Calculated properties

formula	symmetry	case	theory	remark	result	lab value
Br2 Cl4 H1 Os1	C2/m, no. 12	(100) in-plane biaxial strain of -3%, no out-of-plane cell relaxation	rev-vdW-DF2	-	magnetization M 0.38 μB/atom	-
Sc3Fe2Co6Ni	R-3m	-	DFT-r2SCAN	-	density of states N(E) averaged over approximately EF ± 0.4 eV 0.921 states/eV per atom; spin polarisation of the electronic states near the Fermi level -59.70 %; largest single-site spin moment (m_max) 2.732 μ_B	-
Cd1 Pb4 S4 Te1	I4/m, no. 87	uniaxial [100] strain of -0.5%	DFT-r2SCAN	-	me* 0.23 mₑ	-
MoPdNi2Ge2	P4mm	+5.4% shear strain between [110] and [001]	DFT-r2SCAN	-	density of states N(E) averaged over approximately EF ± 0.2 eV 0.800 states/eV per atom; E(ε) − E(0) 7.416 meV per atom; shear stress σs 3.229 GPa	-
In2 S2 Se3 Zn2	P-3m1, no. 164	-	r2SCAN+D3(BJ)	-	theoretical direct gap Eg,dir 0.888 eV	-
Ni5Au3	Cmmm	-	HSE12s	doubtful: the cell isn't fully relaxed	cell volume per atom 14.5 Å^3/atom	-
YO2	C2/m	-	HSE12s	-	theoretical band gap 6.21 eV	-
cubic cadmium sulfide	F-43m, no. 216	-	Stillinger-Weber (force field)	-	bulk elastic modulus 61 GPa	CdS (wurtzite, P63mc): bulk modulus 62 GPa (298 K)
Ga1 Se2 Y3	Immm, no. 71	at 3 GPa	OFR2	-	density of states N(E) averaged over approximately EF ± 0.2 eV 0.216 states/eV per atom	-
Ba1 Ni2 Sn2 Sr1	Cm, no. 8	-	DFT-r2SCAN	-	cell volume per atom 26.5 Å^3/atom	-
Cu1 Nb1 S3	P21/m, no. 11	-	r2SCAN+D3(BJ)	-	E_f -0.82 eV per atom	-
Pt3Ir2CuAl6	Cmmm	on the lattice of Pt3Ni2CuAl6	DFT-r2SCAN	-	average nearest-neighbour interatomic distance 2.584 Å; average nearest-neighbor distance at the 14-coordinate Ir site 2.772 Å	-
Hf4 In1 Pt4 Sb2 Tl1	I-4, no. 82	-	PET-OMat-S (machine-learned potential)	-	bulk elastic modulus 130 GPa	-
Cu1 Pd1 Sr4 Zn2	P-6, no. 174	-	vdW-DF3-opt2	-	theoretical band gap 0.00 eV	-
TiCr2AlC2	P63/mmc	+3.38% shear strain between [11-20] and [0001]	PET-OMat-S (machine-learned potential)	-	E(ε) − E(0) 5.010 meV per atom; shear stress σs 4.367 GPa	-
CsNa2PO4	I-42m	on the lattice of CsNa2VO4	DFT-r2SCAN	-	me* 0.46 mₑ	-
LaBiCu2O4	P-3m1	-	WC	-	elastic constant C13 88.66 GPa; elastic constant C33 194.7 GPa; elastic constant C44 9.10 GPa; ν_VRH 0.404; vL (polycrystal) 4.695 km s⁻¹; shear sound speed (polycrystalline) 1.889 km s⁻¹	-
Co1 Cu1 Pt2	P4/mmm, no. 123	-	DFT-PBEsol	-	density of states N(E) averaged over approximately EF ± 0.2 eV 0.743 states/eV per atom; average electron speed at the Fermi level 4.268 10⁵ m/s; spin polarisation of the electronic states near the Fermi level -41.85 %; Hill-averaged shear modulus GH 102.9 GPa; VRH-averaged elastic modulus E 269.9 GPa; elastic constant C11 425.8 GPa	-
Mg2 Mn1 Se3	Imm2, no. 44	at 4 GPa	DFT-PBEsol	-	unit cell dimension a 4.096 Å; cell parameter along the b axis 12.19 Å; cell length c 5.723 Å; density 3.957 g/cm³; average nearest-neighbour interatomic distance 2.470 Å; smallest first-neighbour distance of manganese 2.445 Å	-
K1 Rb1 S4 Sc2	P-6m2, no. 187	-	PET-MAD-S 1.6+D3(BJ) (machine-learned potential)	without LO-TO splitting	highest phonon wavenumber at q = 0 (without LO–TO splitting) 380 1/cm	-
InPS	C2/m	-	DFT (LDA)	doubtful: it includes the strain energy of another functional's geometry	E_f -0.27 eV per atom	-
La5 P4 S1	Immm, no. 71	-	PET-OMat-S (machine-learned potential)	without LO-TO splitting	highest phonon wavenumber at q = 0 (without LO–TO splitting) 258 1/cm	-
Sr2TeBr2	R-3m	-	MACE-MPA-0+D3(BJ) (machine-learned potential)	-	bulk elastic modulus 14 GPa	-
Al1 La3 Mn1 S7	P63, no. 173	(0001)-layered antiferromagnetic order	DFT-r2SCAN	-	unit cell dimension a 10.25 Å; cell length c 6.060 Å; density 4.356 g/cm³; average nearest-neighbour interatomic distance 2.502 Å	Al1 La3 Mn1 S7 (P63): a = 10.224, c = 6.02 Å